{"formula": "HfZrVN2", "sg": "R3m, No. 160", "xc": "DFT-r2SCAN", "E_f [eV per atom]": -1.41}
{"formula": "Sc3HfZr2Ni6", "sg": "C2/m, No. 12", "xc": "DFT-r2SCAN", "D(E) averaged from about 0.4 eV below to about 0.4 eV above EF [states/eV per atom]": 0.783}
{"formula": "CuC4N2H4Cl2", "sg": "C2/m", "case": "at 1.5 GPa", "xc": "r2SCAN+D3(BJ)", "longest N–X distance (X = first-shell neighbor) [Å]": 1.334, "relative volume change [%]": -5.431}
{"formula": "InBi", "sg": "P4/nmm", "case": "+0.8% biaxial strain in the (001) plane", "xc": "DFT-HSE06", "softest optical mode frequency at q = 0 (negative if unstable) [cm^-1]": 41.20}
{"formula": "HfPd3", "sg": "Pm-3m, No. 221", "xc": "optPBE-vdW", "D(E) averaged from about 0.4 eV below to about 0.4 eV above EF [states/eV per atom]": 0.636}
{"formula": "NbMo5Pt2", "sg": "P-4m2, No. 115", "xc": "optB88-vdW", "D(E) averaged from about 0.2 eV below to about 0.2 eV above EF [states/eV per atom]": 1.133}
{"formula": "InAsSnS", "sg": "R3m", "case": "on the lattice of InSbSnS", "xc": "OFR2", "D(E) averaged from about 0.2 eV below to about 0.2 eV above EF [states/eV per atom]": 0.194, "mean Fermi speed [10⁵ m/s]": 4.760}
{"formula": "Zn4CdS2Te3", "sg": "Cm", "xc": "DFT-r2SCAN", "atomic volume [Å³/atom]": 25.9}
{"formula": "ZnS", "sg": "P3m1, No. 156", "case": "shear strain of +3.6% between the [0001] and [1-100] directions", "xc": "LC-ωPBE", "calculated band gap Eg [eV]": 8.33, "measured": "unstrained ZnS (cubic, F-43m): band gap = 3.68 eV (298 K)"}
{"formula": "SnGe6C", "sg": "R3m", "xc": "GAM", "E_f [eV per atom]": 0.31}
{"formula": "Cu2VS4", "sg": "P-42m, No. 111", "case": "ε_biax = +2.4% in the (001) plane, all other strains zero", "xc": "r2SCAN+D3(BJ)", "D(E) averaged from about 0.2 eV below to about 0.2 eV above EF [states/eV per atom]": 0.792, "E_strained − E_unstrained [meV per atom]": 8.527, "⟨σ∥⟩ (tension positive) [GPa]": 2.586}
{"formula": "TaCo2B2", "sg": "Fmmm, No. 69", "xc": "optB86b-vdW", "atomic volume [Å³/atom]": 9.5}
{"formula": "Nb6Mo4CoRu", "sg": "I4/mmm, No. 139", "xc": "vdW-DF-cx", "D(E) averaged from about 0.4 eV below to about 0.4 eV above EF [states/eV per atom]": 0.795, "spin polarisation of the electronic states near the Fermi level [%]": 1.59, "largest atomic spin magnetic moment [Bohr magnetons]": 0.660}
{"formula": "Fe3CoPd2", "sg": "P4/mmm, No. 123", "case": "at the lattice parameters of Fe3CoNi2", "xc": "DFT-PBEsol", "mean NN distance [Å]": 2.412, "average of the 12 shortest interatomic distances from the Pd site [Å]": 2.527}
{"formula": "CoAuCu", "sg": "P3m1", "xc": "DFT-r2SCAN", "a-axis lattice constant [Å]": 2.711, "c-axis lattice parameter [Å]": 6.495, "density [g/cc]": 12.83, "mean NN distance [Å]": 2.578, "minimum first-shell distance around Cu [Å]": 2.512, "longest Cu–X distance (X = first-shell neighbor) [Å]": 2.752}
{"formula": "Ga7P5As2", "sg": "R3m, No. 160", "xc": "PET-OMat-S (machine-learned potential)", "softest optical mode frequency at q = 0 (negative if unstable) [cm^-1]": 39.91, "direction-averaged lattice contribution to the thermal conductivity at room temperature [W m⁻¹ K⁻¹]": 29.48, "in-plane (⊥ c) lattice thermal conductivity at room temperature [W m⁻¹ K⁻¹]": 34.13, "κph ∥ c at room temperature [W m⁻¹ K⁻¹]": 20.20, "Tr(κL)/3 at room temperature with zero isotopic mass variance [W m⁻¹ K⁻¹]": 30.53}
{"formula": "AuInSn", "sg": "P6_3mc, No. 186", "xc": "DFT-r2SCAN", "ρλ product along [001] [10⁻¹⁶ Ω m²]": 11.81}
{"formula": "CdMgZnTe3", "sg": "Cc, No. 9", "xc": "DFT-HSE06", "calculated band gap Eg [eV]": 2.28}
{"formula": "PdTeSe", "sg": "P3m1, No. 156", "xc": "DFT-r2SCAN", "atomic volume [Å³/atom]": 22.5}
{"formula": "Cd4S2SeTe", "sg": "R3m", "xc": "DFT-HSE06", "E_f [eV per atom]": -0.70}
{"formula": "Ca4BaTe5", "sg": "I4/mmm, No. 139", "xc": "DFT-r2SCAN", "average electron effective mass [mₑ]": 0.38}
{"formula": "Nb3Mo", "sg": "Cmcm, No. 63", "xc": "MACE-MPA-0 (machine-learned potential)", "remark": "without LO-TO splitting", "top zone-centre optical mode [cm^-1]": 230}
{"formula": "In2AlGaSe6", "sg": "P1, No. 1", "case": "P = 8 GPa", "xc": "TM", "calculated band gap Eg [eV]": 1.36}
{"formula": "Ga4P3As", "sg": "Amm2, No. 38", "xc": "DFT-r2SCAN", "E_f [eV per atom]": -0.50}